When an O vacancy near the interface of SiO₂ on a Si₀.₇₅Ge₀.₂₅(110) layer strained to the Si lattice (a-SiO₂ side, 0.6 Å from interface 2, site with 2 Si nearest neighbors) is calculated with DFT (r2SCAN) (remark: one site in one model; shallow levels aren't counted), the stable charge across the gap of Si0.75Ge0.25 is 0.00 e.
We ran DFT (r2SCAN) on B on Si's site with added H near the interface of HfO2/SiO2 on Si0.75Ge0.25(001) strained to Si (3.1 Å deep in Si₀.₇₅Ge₀.₂₅, from interface 1 at its top (001) face bordering SiO₂) (remark: one site in one model; shallow levels aren't counted) and found that its stable charge across the gap of Si0.75Ge0.25 is 0.00 e.